{"compound": "Ge3Si", "space_group": "R-3m", "system": "neutral Ge-on-Si antisite, 72-atom cell", "method": "LDA", "calculated gap between the highest occupied and lowest unoccupied levels [eV]": 0.163}
{"compound": "hexagonal SnGe3", "space_group": "No. 186", "system": "neutral Ge vacancy (next to 3 Ge and 1 Sn), 32-atom cell", "method": "HSE06", "remark": "doubtful: the moment doesn't fit the electron count, so bands are partly filled on this k-mesh", "calculated gap between the highest occupied and lowest unoccupied levels [eV]": 0.000, "M_tot per cell [μ_B]": 0.983, "maximum site-projected spin moment [μ_B]": 0.191}
{"compound": "tetragonal In4N2PAs", "space_group": "No. 121", "method": "HSEsol", "calculated gap between the highest occupied and lowest unoccupied levels [eV]": 0.000}
{"compound": "orthorhombic aluminium antimonide (AlSb)", "space_group": "No. 36", "system": "neutral Sb vacancy, under +0.5% of biaxial strain in the (11-20) plane, 32-atom cell", "method": "PBEsol", "calculated gap between the highest occupied and lowest unoccupied levels [eV]": 0.000}
{"compound": "trigonal MoWS2Te2", "space_group": "No. 156", "system": "substitutional P impurity at the Te site (site 1 of 4), 1 in 12", "method": "PBE+D3(BJ)", "calculated gap between the highest occupied and lowest unoccupied levels [eV]": 0.000}
{"compound": "Al3P2As", "space_group": "P3m1", "system": "neutral Cu interstitial, 24-atom cell", "method": "PBE+D3", "calculated gap between the highest occupied and lowest unoccupied levels [eV]": 0.000}
{"compound": "monoclinic sodium lanthanum double tungstate (NaLaW2O8)", "space_group": "No. 5", "system": "neutral W vacancy (site 1 of 2), 24-atom cell", "method": "MS2", "calculated gap between the highest occupied and lowest unoccupied levels [eV]": 1.097}
{"compound": "orthorhombic BiCuSCl2", "space_group": "No. 63", "system": "substitutional Sn impurity at the Bi site, 16.7% Sn", "method": "optB88-vdW", "calculated gap between the highest occupied and lowest unoccupied levels [eV]": 0.000}
{"compound": "half-Heusler NiScSb", "system": "substitutional Ir impurity at the Ni site, 1 in 8", "method": "PBE", "calculated gap between the highest occupied and lowest unoccupied levels [eV]": 0.000}
{"compound": "orthorhombic CuScOTe", "space_group": "No. 25", "system": "substitutional Ca impurity at the Sc site, 25% Ca", "method": "rSCAN", "calculated gap between the highest occupied and lowest unoccupied levels [eV]": 0.000}
{"compound": "trigonal MoW3S7Se", "space_group": "No. 156", "system": "neutral interstitial Se, 48-atom cell", "method": "r2SCAN+D3(BJ)-ATM", "calculated gap between the highest occupied and lowest unoccupied levels [eV]": 0.168}
{"compound": "BaSr2Ti3O9", "space_group": "P-3m1", "system": "neutral O vacancy (site 2 of 2), 30-atom cell", "method": "PW91", "calculated gap between the highest occupied and lowest unoccupied levels [eV]": 0.000}
{"compound": "GeSb2S4", "space_group": "R3m", "system": "Li substituting for Ge, 1 in 4", "method": "rev-vdW-DF2", "calculated gap between the highest occupied and lowest unoccupied levels [eV]": 0.000}
{"compound": "trigonal W4Se7Te", "space_group": "No. 156", "system": "neutral W vacancy (site 3 of 4), 36-atom cell", "method": "PBE", "calculated gap between the highest occupied and lowest unoccupied levels [eV]": 0.000}
{"compound": "Cd3Hg3S5Se", "space_group": "P3m1", "system": "Bi substituting for S (site 1 of 5), 20% Bi", "method": "PBEsol", "calculated gap between the highest occupied and lowest unoccupied levels [eV]": 0.000}
{"compound": "K2Hg2BiSb", "space_group": "P-6m2", "system": "Cd substituting for Hg (next to 3 Sb), 1 in 8", "method": "PBE", "remark": "doubtful", "calculated gap between the highest occupied and lowest unoccupied levels [eV]": 0.000}
{"compound": "tetragonal GeSi3", "space_group": "No. 115", "system": "substitutional As impurity at the Ge site, 1 in 8", "method": "GFN1-xTB (tight binding)", "calculated gap between the highest occupied and lowest unoccupied levels [eV]": 0.000}
{"compound": "monoclinic magnesium metavanadate (MgV2O6)", "space_group": "No. 12", "system": "substitutional N impurity at the O site (3-fold site), 16.7% N", "method": "PBEsol0", "calculated gap between the highest occupied and lowest unoccupied levels [eV]": 3.178, "M_tot per cell [μ_B]": 1, "maximum site-projected spin moment [μ_B]": 0.612}
{"compound": "orthorhombic K2GeAs2", "space_group": "No. 72", "system": "neutral As vacancy, 30-atom cell", "method": "r2SCANh", "calculated gap between the highest occupied and lowest unoccupied levels [eV]": 0.818, "M_tot per cell [μ_B]": 1, "maximum site-projected spin moment [μ_B]": 0.136}
{"compound": "hexagonal Nb2Y2N4SeS", "space_group": "No. 187", "system": "substitutional C impurity at the N site (3-fold site), 25% C", "method": "SCAN", "calculated gap between the highest occupied and lowest unoccupied levels [eV]": 0.031}
{"compound": "monoclinic MoWSi4", "space_group": "No. 3", "system": "substitutional Nb impurity at the Mo site (site 1 of 2), 1 in 6", "method": "optB88-vdW", "calculated gap between the highest occupied and lowest unoccupied levels [eV]": 0.000}
{"compound": "tetragonal InSc3N4", "space_group": "No. 139", "system": "neutral N vacancy (next to 2 In and 4 Sc), 32-atom cell", "method": "PBEsol", "calculated gap between the highest occupied and lowest unoccupied levels [eV]": 0.000}
{"compound": "carbon (C)", "system": "N at a substitutional site in a sheet, 1 in 32", "method": "PBE+D3(BJ)", "remark": "doubtful: the moment doesn't fit the electron count, so bands are partly filled on this k-mesh", "calculated gap between the highest occupied and lowest unoccupied levels [eV]": 0.000}
{"compound": "Cs2Te5", "space_group": "Cmcm", "system": "Ba substituting for Cs (site 2 of 2), 25% Ba", "method": "PBE", "calculated gap between the highest occupied and lowest unoccupied levels [eV]": 0.000}